First-principles data

tetragonal Hf2Si [I4/mcm] was studied in DFT (PBE) (remark: doubtful: it includes the strain energy of another functional's geometry), where its formation energy equals -0.71 eV per atom. Experiment gives it a formation enthalpy of -190 kJ/mol (298 K).
The (110) surface plane of B3 MgSe (12.6 Å thick film) was studied in DFT (PBEsol), where its ionization energy equals 6.31 eV.
Barium substituting for potassium (Ba_K) (16-fold site) in orthorhombic ordered K0.75Li0.25Ge [Pnma] (on 1 of 12 sublattice sites) was studied in MACE-MPA-0 (machine-learned potential), where its substitution energy equals -0.57 eV.
Within PET-OMat-S (machine-learned potential), strontium substituting for lanthanum (Sr_La) in hexagonal LaPd2In [P63/mmc] (on 1 of 8 sublattice sites) is found to have a substitution energy of 0.71 eV.
The (101) surface of PtGe4 [P4/nbm] (3.8 Å film) was studied in PET-MAD-S 1.6 (machine-learned potential), where its surface energy equals 0.55 J/m².
Within DFT (PBEsol), rhombohedral ordered ZnS0.5Se0.5 [R3m] is found to have a formation energy of -0.73 eV per atom.
Within PET-OMat-S (machine-learned potential), silicon substituting for aluminum (Si_Al) in rhombohedral LaYAl2O6 [R32] (on 1 of 8 sublattice sites) is found to have a substitution energy of 1.94 eV.
Within DFT (PBEsol), rhombohedral In4Ga4As4BiSb3 [R3m] is found to have a volume of 28.8 Å³ per atom.